6R-tantalum diselenide (space group #160) was studied in vdW-DF3-opt2, where its mean density of states in a window of roughly ±0.4 eV centred on E$_F$ equals 0.562 states/eV per atom. Within r²SCAN, Nb$_3$W$_4$ (space group #166) is found to have a lattice constant a of 4.546 Å, a unit cell dimension c of 19.53 Å, a calculated density of 14.45 g/cm3, an average nearest-neighbor distance ⟨d$_{NN}$⟩ of 2.766 Å and a shortest interatomic distance of 2.757 Å. Within sX-LDA, a Cd$_2$ZnSeTe$_2$(010) slab (space group #36) (11.4 Å thick film) is found to have a calculated energy gap of 1.85 eV. Within r²SCAN, ScVFe$_2$ (space group #123) is found to have an atomic volume of 13.1 A^3/atom.